DFT results

At the MS2 level, monoclinic BInN4Sc2 [Pm] shows a direction-averaged hole mass m_h (harmonic mean) of 0.698 m₀.
At the LDA level, orthorhombic Cd2STe3Zn2 [Pmm2] shows a direction-averaged hole mass m_h (harmonic mean) of 0.163 m₀.
At the r²SCAN+D3(BJ) level, triclinic Br2HfSe2 [P-1] shows a direction-averaged hole mass m_h (harmonic mean) of 1.575 m₀ and a maximum zone-centre phonon frequency ω_max of the modelled cell of 319.6 cm^-1.
According to r2SCAN, triclinic Ag4S2Se3Sn2Te [P1] (remark: doubtful: the gap is so narrow that the bands may be inverted) has a direction-averaged hole mass m_h (harmonic mean) of 1.098 m₀.
At the LDA level, monoclinic AlGa3InP5 [Cm] shows a direction-averaged hole mass m_h (harmonic mean) of 0.372 m₀ and a ΔH_mix relative to Ga4AlP5 (Imm2) and In4AlP5 (Imm2) of 10.47 meV per atom.
According to WC, monoclinic As3Mg2SbSr4 [Cm] has a direction-averaged hole mass m_h (harmonic mean) of 0.363 m₀ and a ΔH_mix relative to Sr2MgSb2 (Cmc21) and Sr2MgAs2 (Cmc21) of 1.558 meV per atom.
According to TASK, monoclinic Al2BGaSb4 [Pm] has a direction-averaged hole mass m_h (harmonic mean) of 0.148 m₀.
At the PBEsol level, tetragonal O5Sc2Sr2 [P4/mmm] (remark: doubtful) shows a direction-averaged hole mass m_h (harmonic mean) of 1.133 m₀.
According to PBEsol, trigonal Al4As3P [P3m1] has a direction-averaged hole mass m_h (harmonic mean) of 0.315 m₀, a modulus of rigidity (Hill average) of 39.48 GPa, an isotropic Young's modulus in the Voigt–Reuss–Hill (VRH) scheme of 100.9 GPa, an elastic stiffness constant C11 of 134.0 GPa and an elastic stiffness constant C12 of 52.85 GPa.
According to PBEsol, tetragonal BaFSe2Y [P4/mmm] has a direction-averaged hole mass m_h (harmonic mean) of 0.426 m₀, a modulus of rigidity (Hill average) of 32.93 GPa, an isotropic Young's modulus in the Voigt–Reuss–Hill (VRH) scheme of 83.56 GPa, an elastic stiffness constant C11 of 128.5 GPa and an elastic stiffness constant C12 of 29.65 GPa.
At the r2SCAN level, rhombohedral B2BaHfO6 [R-3] (remark: doubtful: two programs disagree under PBEsol) shows a direction-averaged hole mass m_h (harmonic mean) of 3.357 m₀.
According to r2SCAN, MgScIrSn [F-43m] has a direction-averaged hole mass m_h (harmonic mean) of 0.397 m₀.
At the r2SCAN level, tetragonal AgCuSiTe4Zn [I-4] shows a direction-averaged hole mass m_h (harmonic mean) of 0.180 m₀.
According to revTPSS, tetragonal Ag2CdTe4Ti [I-42m] has a direction-averaged hole mass m_h (harmonic mean) of 0.692 m₀.
At the LDA level, rhombohedral InSe3Y [R3c] shows a direction-averaged hole mass m_h (harmonic mean) of 0.612 m₀.
According to PBEsol, rhombohedral HgMgO2 [R-3m] has a direction-averaged hole mass m_h (harmonic mean) of 1.302 m₀, a modulus of rigidity (Hill average) of 27.91 GPa, an isotropic Young's modulus in the Voigt–Reuss–Hill (VRH) scheme of 76.89 GPa, an elastic stiffness constant C11 of 145.9 GPa and an elastic stiffness constant C12 of 49.39 GPa.
At the r²SCAN+rVV10 level, BaPbMgO2Br2 [Cm] shows a direction-averaged hole mass m_h (harmonic mean) of 2.036 m₀.
At the PBEsol level, tetragonal HgNaPS4 [I-4] shows a direction-averaged hole mass m_h (harmonic mean) of 1.468 m₀.
According to vdW-DF3-opt1, hexagonal CsNaTe [P-6m2] has a direction-averaged hole mass m_h (harmonic mean) of 0.596 m₀, a modulus of rigidity (Hill average) of 8.41 GPa, an isotropic Young's modulus in the Voigt–Reuss–Hill (VRH) scheme of 21.37 GPa, an elastic stiffness constant C11 of 34.77 GPa and an elastic stiffness constant C12 of 16.50 GPa.
At the AM05 level, tetragonal In2S2Te [I41md] shows a direction-averaged hole mass m_h (harmonic mean) of 2.180 m₀.
According to r2SCAN, monoclinic Br4CdI2InTl [C2] has a direction-averaged hole mass m_h (harmonic mean) of 0.877 m₀, a maximum zone-centre phonon frequency ω_max of the modelled cell of 171.5 cm^-1 and a ΔH_mix relative to TlCdInBr6 (P312) and TlCdInI6 (P312) of -1.341 meV per atom.
At the rVV10 level, TiO3 [Cmcm] (remark: doubtful) shows a direction-averaged hole mass m_h (harmonic mean) of 3.434 m₀.
According to HLE16, tetragonal AsBaCs [P4/nmm] (remark: doubtful) has a direction-averaged hole mass m_h (harmonic mean) of 2.252 m₀.
At the HLE17 level, tetragonal CdMgSe4Zn2 [P-42m] shows a direction-averaged hole mass m_h (harmonic mean) of 0.439 m₀.